First-principles data

Ti2PdPtZn4 in P-4m2
functional: DFT (r2SCAN)
elastic constant (C11): 237 GPa
elastic constant (C12): 68.6 GPa
elastic constant (C13): 148 GPa
elastic constant (C33): 158 GPa
elastic constant (C44): 86.3 GPa
elastic constant (C66): 8.3 GPa

RbMoO2(AsO4) in Fddd, orthorhombic
functional: DFT (r2SCAN)
nearest neighbours (As–O): 1.66 Å
nearest neighbours (Mo–O): 1.70 Å
nearest neighbours (Rb–O): 2.99 Å

C30H38N6O2 in P-1, triclinic
functional: r2SCAN+rVV10
volume: 8.9 Å³ per atom

Rb2Ce2MgS6 in C2/m
functional: r2SCAN+rVV10
calculated least direct gap: 1.57 eV

GdCl2F in C2/c, monoclinic
functional: DFT (r2SCAN)
electron density of states mass: 39 m_e
effective density of conduction states at 300 K: 6.2e+21 per cm³
distance to the next conduction band of its spin: 0.00 eV
hole mass: 2.5 m_e
hole density of states mass: 6.6 m_e
effective density of valence states at 300 K: 4.3e+20 per cm³

RbLiZnS2 in I-4m2, tetragonal
functional: DFT (r2SCAN)
field gradient Vzz (Rb): -1.28 ×10²¹ V/m²
field gradient's asymmetry (Rb): 0.00
quadrupole coupling size (Rb): 4.14 MHz
highest NQR line (Rb): 2.07 MHz
field gradient Vzz (Li): -0.034 ×10²¹ V/m²
field gradient's asymmetry (Li): 0.00

Li3Ni2SbO6 in C2/m, monoclinic
functional: hybrid DFT (HSE06)
calculated least direct gap: 4.77 eV
calculated band gap with spin-orbit coupling: 4.71 eV

VPd3Au12 in P4/mmm, tetragonal
functional: DFT (r2SCAN)
states at the Fermi level per eV per atom of its element (V 3d): 2.02
states at the Fermi level per eV per atom of its element (Pd 4d): 0.16
states at the Fermi level per eV per atom of its element (Au 5d): 0.17

TiIr2Cu in P4/mmm
functional: DFT (r2SCAN)
absorption of a small sphere in water (400 to 700 nm): 6.7 μm²/μm³
absorption of a small sphere in water (700 to 1350 nm): 3.1 μm²/μm³

Na2BaSnS4 in I-42m, tetragonal
functional: r2SCAN+SOC
valence spin splitting: 0.00 meV
conduction spin splitting: 0.00 meV

Mg2PtCu in I-4m2, tetragonal
functional: DFT (r2SCAN)
interband ε2 (3 eV): 9.1
interband ε2 (5 eV): 5.9

C12H6Br4O4S in C2/c
functional: r2SCAN+rVV10
energy above hull: 265 meV/atom
cohesive energy: 4.90 eV/atom
density: 2.57 g/cm³

Rb2CoVS4 in Fddd, orthorhombic
functional: hybrid DFT (HSE06)
calculated least direct gap: 1.73 eV

Ag2Zn2F7 in P-1, triclinic
functional: DFT (r2SCAN)
hole mass (at 15° from [10−1]): 2.1 m_e
hole mass (at 13° from [1−11]): 7.0 m_e
hole mass (at 15° from [110]): 20 m_e

Ru5CuSi4 in P4/mmm, tetragonal
functional: DFT (r2SCAN)
resistivity times mean free path along worst axis: 28.4 ×10⁻¹⁶ Ω m²

C7H8CuN4S2 in P-1
functional: r2SCAN+rVV10
electron density of states mass: 10 m_e
effective density of conduction states at 300 K: 8e+20 per cm³
distance to the next conduction band of its spin: 0.01 eV
hole mass: 37 m_e
hole density of states mass: 13 m_e
effective density of valence states at 300 K: 1.2e+21 per cm³

GdBN2 in R-3c, rhombohedral
functional: DFT (r2SCAN)
mean electron mass: 0.77 electron masses

AgScSe2 in Cm, monoclinic
functional: r2SCAN+SOC
valence spin splitting: 0.00 meV
valence spin splitting coefficient α: 0.06 eV Å
conduction spin splitting: 0.00 meV

antiperovskite Fe3AgN
functional: DFT (r2SCAN)
reflectance (450 nm): 46 %
reflectance (550 nm): 48 %
reflectance (633 nm): 52 %
reflectance (650 nm): 51 %

Y6GaS4 in Cmcm
functional: DFT (r2SCAN)
nearest neighbours (Y–S): 2.71 Å
nearest neighbours (Y–Ga): 2.95 Å

BaAuGa2 in R-3m, rhombohedral
functional: DFT (r2SCAN)
quadrupole coupling size (Ga): 8.24 MHz
highest NQR line (Ga): 4.12 MHz

MgAg6Sb in P4/mmm, tetragonal
functional: DFT (r2SCAN)
volume: 18.4 Å³ per atom

Mn2Ni3Si in P6_3/mmc, hexagonal
functional: DFT (r2SCAN)
width of hyperbolic range: 0.00 eV
mean interband ε2 from 800 to 2500 nm: 46

ScMg2Pd in F-43m, cubic
functional: DFT (r2SCAN)
mean Bader basin volume (Sc): 13.1 Å³
mean Bader basin volume (Mg): 8.8 Å³
mean Bader basin volume (Pd): 44.5 Å³